Calculated properties

PBEsol gives the band of the Si-H stretch of SiH bonded to three Si (one mode per cell) at the reacting site after the step BH3(g) → BH2* + H* (at neighbouring atoms of two dimers in one row (bare Si and bare Si)) on Si(001)-2×1 with adsorbed H on all spectator sites (supercell cross-section 2.4 nm²) (remark: the product may have lower forms) a ν̃_harm of 2121 1/cm. r2SCAN predicts that the C–Ga complex ($\mathrm{C_{As}}$–$\mathrm{Ga_{As}}$) in cubic gallium(III) arsenide (charge -1, Cs symmetry, local vibrational mode: the 2nd highest of 3) (remark: the structure may be metastable in r2SCAN; a nearby empty level may soften the modes too much; may depend on the cell's size and k-points) has a ν$_{harm}$ of 564 1/cm and a harmonic frequency with ¹³C substituted for ¹²C at the defect C atom of 543 1/cm. r²SCAN+rVV10 predicts that the band of the bend of OH bonded to Ga and In (the lower in wavenumber of 2 such; one mode per cell) at the reacting site after the step O-Si(SiCl3)Cl2* + H2O → O-Si(SiCl3)Cl(OH)* + HCl (earlier: Si2Cl6 binds at O-H and loses Cl as HCl; SiCl3 = trichlorosilyl) on amorphous InGaZnO$_4$ slab bearing 6.9 OH per square nanometer of surface (supercell cross-section 1.2 nm²) (remark: such values missed their lab check in r2SCAN+rVV10; one small patch, and a learned potential made the glass; the product may have lower forms) has a ν̃_harm of 490 1/cm. r²SCAN+rVV10 gives the band of the Si-O stretch of O bonded to Mo and Si (mixed with the antisymmetric Mo-O stretch of O bonded to Mo and Si; one mode per cell) at the reacting site after the step O-H* + O-MoOCl3* → (O)2MoOCl2* + HCl (earlier: MoOCl4 binds at O-H and loses Cl as HCl) on amorphous SiO$_2$ slab bearing 4.1 OH per square nanometer of surface (supercell cross-section 1.5 nm²) (remark: such values missed their lab check in r2SCAN+rVV10; one small patch, and a learned potential made the glass; the product may have lower forms) a ν̃_harm of 912 1/cm and a harmonic vibrational frequency upon H-to-D isotopic substitution of 905 1/cm. r²SCAN+rVV10 predicts that a loss peak (mostly the symmetric C-H stretch of CH3 bonded to O) in the infrared difference spectrum (after less before, reacting groups only, field normal to the surface, 20 cm-1 line width) of the step OMe* → H2C=O* + H* (earlier: OMe is adsorbed alone) on bare ruthenium (0001) substrate (supercell cross-section 1.0 nm²) (remark: such values missed their lab check in r2SCAN+rVV10; the product may have lower forms) has a ν̃_harm of 3000 1/cm. PBEsol gives the vacancy–H complex ($\mathrm{V_{W}}$–$\mathrm{H_{i}}$) in 2H-tungsten disulphide (No. 194) (2H polytype, at the measured lattice, charge 0, Cs symmetry, local vibrational mode: the highest of 3, mainly a stretch of S-H) a ν$_{harm}$ of 2411 1/cm. r2SCAN predicts that the B–Si complex ($\mathrm{B_{Ge}}$–$\mathrm{Si_{Ge}}$) in germanium-I (at the measured lattice, charge -1, C3v symmetry, local vibrational mode: the 2nd highest of 4, 2-fold degenerate) has a ν$_{harm}$ of 522 1/cm, a harmonic mode frequency ω (64-site supercell, Brillouin zone sampled at one point) of 537 1/cm and a harmonic LVM frequency for ¹⁰B instead of ¹¹B at the defect B site of 546 1/cm. r2SCAN gives the Fe–Li complex ($\mathrm{Fe_{Ga}}$–$\mathrm{Li_{i}}$) in wurtzite gallium(III) nitride (No. 186) (charge 0, Cs symmetry, local vibrational mode: the 3rd highest of 6, in a phonon gap) (remark: its lab check passed, but had no case like this) a ν$_{harm}$ of 500 1/cm and a harmonic frequency with ⁶Li replacing ⁷Li at the defect's Li site of 520 1/cm. r²SCAN+rVV10 gives the band of the rock of CH3 bonded to N (mixed with the antisymmetric N-C stretch of CH3 bonded to N; the 3rd highest in wavenumber of 3 such; 5 modes per cell) at the reacting site after the step SiMe2(NMe2)2 → SiMe2(NMe2)* + NMe2* on bare monoclinic HfO2(-111) (1.3 nm² cell) (remark: such values missed their lab check in r2SCAN+rVV10; the product may have lower forms) an ω$_{harm}$ (intensity-weighted mean) of 1121 1/cm and a harmonic vibrational frequency upon H-to-D isotopic substitution of 908 1/cm. rev-vdW-DF2 predicts that the band of the C-H stretch of CH3 bonded to Si (the lower in wavenumber of 2 such; one mode per cell) at the reacting site after the step SiMe3Cl → SiMe3* + Cl* on adsorbate-free (0001) surface of the α polymorph of Al$_2$O$_3$ (supercell cross-section 1.4 nm²) (remark: such values missed their lab check in r2SCAN+rVV10; other bonds also changed, which the equation doesn't show; the product may have lower forms) has a ν̃_harm of 2768 1/cm. RPBE at r²SCAN's lattice predicts that the S–H complex ($\mathrm{S_{C}}$–$\mathrm{H_{i}}$) in diamond (carbon) (charge 0, Cs symmetry, local vibrational mode: the 2nd highest of 3, a bend or wag of H across its bond to S) has a ν$_{harm}$ of 1978 1/cm. rev-vdW-DF2 predicts that the band of the symmetric N-H stretch of weakly hydrogen-bonded NH2 bonded to Hf and Si (the lower in wavenumber of 2 such; one mode per cell) at the reacting site before the step N-HfCl(NH2)2* + NH3 → N-Hf(NH2)3* + HCl (earlier: HfCl4 binds at N-H and loses Cl as HCl, then NH3 replaces the grafted group's Cl with NH2, releasing HCl (twice)) on β-Si3N4(0001) with 6.0 NH2 and 6.0 NH per nm² (1.5 nm² cell) (remark: such values missed their lab check in r2SCAN+rVV10) has a ν̃_harm of 3274 1/cm. PBEsol at r²SCAN's lattice gives the Si–Si complex ($\mathrm{Si_{Ga}}$–$\mathrm{Si_{Ga}}$) in zinc-blende gallium(III) phosphide (No. 216) (charge +1, C2v symmetry, local vibrational mode: the 2nd highest of 6, shared by the defect's Si and Si) a harmonic mode frequency ω (64-site supercell, Brillouin zone sampled at one point) of 434 1/cm. PBEsol predicts that the band of the W-F stretch of F bonded to Mo and W (mixed with the antisymmetric Mo-F stretch of F bonded to Mo and W; 3 modes per cell) at the reacting site after the step MoF6 → MoF5* + F* on bare tungsten (110) substrate (supercell cross-section 1.1 nm²) (remark: such values missed their lab check in r2SCAN+rVV10; the product may have lower forms) has an ω$_{harm}$ (intensity-weighted mean) of 321 1/cm. r2SCAN predicts that Mg replacing Zr ($\mathrm{Mg_{Zr}}$) in m-zirconium oxide (charge 0, C1 symmetry, local vibrational mode: the only one, mainly a stretch of O-O) (remark: its lab check passed, but had no case like this) has a ν$_{harm}$ of 861 1/cm, a ¹⁸O-labelled mode wavenumber in the harmonic approximation (label replacing the ¹⁶O of the defect) of 837 1/cm and an ω$_{harm}$ (¹⁶O → ¹⁸O at an O 1.49 Å from the defect O) of 838 1/cm. RPBE at r²SCAN's lattice gives S replacing Si ($\mathrm{S_{Si}}$) in 4H-silicon carbide (No. 186) (4H polytype, charge 0, Cs symmetry, local vibrational mode: the highest of 4 found about its light atoms, mostly of atoms other than the defect's S, in a phonon gap) (remark: its lab check passed, but had no case like this) a ν$_{harm}$ of 716 1/cm. HSE06 at r²SCAN's lattice predicts that the C–La complex ($\mathrm{C_{O}}$–$\mathrm{La_{Hf}}$) in HZO (No. 7) (polar orthorhombic phase, Hf and Zr in alternate (001) planes, charge -1, at a 4-fold site of O, C1 symmetry, local vibrational mode: the only one, an asymmetric Zr-C-Hf stretch) (remark: its lab check passed, but had no case like this) has a ν$_{harm}$ of 871 1/cm. PBEsol at r²SCAN's lattice gives a vacancy of Al next to interstitial H in zinc-blende AlAs (F-43m) (charge 0, C3v symmetry, local vibrational mode: the highest of 2, mainly a stretch of As-H) (remark: the ground state's spin is unsure) a harmonic mode frequency ω (64-site supercell, Brillouin zone sampled at one point) of 2029 1/cm. r2SCAN predicts that P on Te's site in ZnTe (F-43m) (charge -1, Td symmetry, local vibrational mode: the 2nd highest of 2, mostly of atoms other than the defect's P) (remark: may lie within the host's longitudinal optical band) has a ν$_{harm}$ of 210 1/cm and a harmonic mode frequency ω (64-site supercell, Brillouin zone sampled at one point) of 210 1/cm. HSE06 at r²SCAN's lattice gives the B–Sb complex ($\mathrm{B_{Ge}}$–$\mathrm{Sb_{Si}}$) in zinc-blende SiGe (No. 216) (an ordered alloy, charge 0, C3v symmetry, local vibrational mode: the 3rd highest of 3, 2-fold degenerate, in a phonon gap) (remark: its lab check passed, but had no case like this) a harmonic mode frequency ω (64-site supercell, Brillouin zone sampled at one point) of 292 1/cm. HSE06 at r²SCAN's lattice gives the Si–vacancy complex ($\mathrm{Si_{Ga}}$–$\mathrm{V_{As}}$) in CuAu-I ordered InGaAs$_2$ (In and Ga in alternate (001) planes (the real alloy is mostly random), charge 0, Cs symmetry, local vibrational mode: the highest of 3) a harmonic mode frequency ω (64-site supercell, Brillouin zone sampled at one point) of 323 1/cm. rev-vdW-DF2 predicts that the band of the antisymmetric deformation of CH3 bonded to Si (mixed with the antisymmetric deformation of CH3 bonded to Al; 4 modes per cell) at the reacting site after the step SiMe3* → SiMe2* + Me* (earlier: SiMe3(NMe2) dissociates at its bond to NMe2) on bare aluminum (111) substrate (supercell cross-section 1.1 nm²) (remark: such values missed their lab check in r2SCAN+rVV10; the product may have lower forms) has an ω$_{harm}$ (intensity-weighted mean) of 1396 1/cm. r²SCAN+rVV10 gives the band of the antisymmetric deformation of CH3 bonded to N (mixed with the umbrella of CH3 bonded to N; the lower in wavenumber of 2 such; one mode per cell) at the reacting site after the step Ti(NMe2)4 → Ti(NMe2)3* + NMe2* on bare iridium (111) substrate (supercell cross-section 1.0 nm²) (remark: such values missed their lab check in r2SCAN+rVV10; the product may have lower forms) a ν̃_harm of 1387 1/cm and a harmonic vibrational frequency upon H-to-D isotopic substitution of 999 1/cm. RPBE at r²SCAN's lattice predicts that the Al–N complex ($\mathrm{Al_{Y}}$–$\mathrm{N_{O}}$) in cubic yttrium(III) oxide (No. 206) (charge +3, C1 symmetry, local vibrational mode: the 3rd highest of 6) (remark: its lab check passed, but had no case like this) has a ν$_{harm}$ of 694 1/cm.